r²SCAN ΔSCF run on non-crystalline In–Ga–Zn oxide with [In]:[Ga]:[Zn] = 1:1:2, O atom (neighbours Zn at 1.88 Å (which has 4 O), In at 2.13 Å (5 O), In at 2.26 Å (6 O), In at 2.48 Å (6 O)), defect-free, quenched sample 2 (remark: not checked against measurements; a learned potential made the glass) finished: O 1s binding energy relative to the average for oxygen in the defect-free film = -0.45 eV
LAK ΔSCF on r²SCAN geometries run on amorphous InGaZnO4 of low density (4.75 g/cm³), O atom (neighbours In at 2.09 Å (which has 5 O), In at 2.12 Å (5 O), In at 2.15 Å (4 O); 2.46 Å from the defect) at an O vacancy (charge 0; the missing O was bonded to 3 In; nearest metals In at 1.7 Å, In at 1.9 Å, In at 2.0 Å, Zn at 3.1 Å and Zn at 3.4 Å) (remark: not checked against measurements; a learned potential made the glass) finished: O 1s binding energy relative to the average for oxygen in the defect-free film = -0.83 eV